VRu₂Cd (Fm3̄m) (at 10 GPa) was studied in r2SCAN meta-GGA, where its lowest zone-center optical phonon frequency (negative if imaginary) equals 143.4 cm^-1. AcCuTeO₆ (P312) (+2.4% shear strain between [11-20] and [0001]) was studied in DFT (PBEsol), where its lowest zone-center optical phonon frequency (negative if imaginary) equals 91.51 cm^-1. MgPtP (P6̄m2) was studied in r2SCAN meta-GGA, where its heat of formation equals -0.73 eV atom⁻¹. Within PET-OMat-S (machine-learned potential), Li₄SrAs₂ (R3̄m) is found to have a lowest zone-center optical phonon frequency (negative if imaginary) of 89.31 cm^-1. Within HISS, HgGe₂Sn₂Te₅ (Imm2) is found to have a calculated electronic band gap of 0.00 eV. Within r2SCAN meta-GGA, Ce₂PdZnO₆ (R3̄) (remark: without LO-TO splitting) is found to have a maximum zone-center phonon frequency (no LO-TO splitting) of 538 cm^-1. Within r2SCAN+SOC, CaLaNiCu (Amm2) (-4.5% uniaxial strain along [001]) is found to have an average DOS within approximately ±0.2 eV of the Fermi level of 0.712 states/eV per atom and a Fermi-surface average of vF of 3.531 10⁵ m/s. MgCu₂GeSe₃Te (Cm) (on the lattice of MgCu2SiSe3Te) was studied in r2SCAN meta-GGA, where its mean nearest-neighbour distance equals 2.431 Å and its ⟨dNN⟩ (Ge site, 4-fold coordination) equals 2.442 Å.